{"formula": "InGaZnO4 (amorphous, quench rate = 3 K/ps)", "case": "O atom (bonded to 2 Ga and 1 Zn; 2.65 Å from the defect) at interstitial H (charge +1; as a hydroxyl; nearest metals Ga at 2.4 Å, In at 2.6 Å, Zn at 2.7 Å, Zn at 2.7 Å and Ga at 2.9 Å)", "xc": "r2SCAN meta-GGA", "remark": "not checked against measurements; a learned potential made the glass; without the cell's charged background, about 0.2 eV higher per unit of positive charge; with the core hole its sign may differ", "ΔEB(O 1s, initial state) with respect to the pristine-film O average [eV]": 0.04, "initial-state O 1s core-level binding energy shift relative to the same atom in the defect-free structure [eV]": -0.09}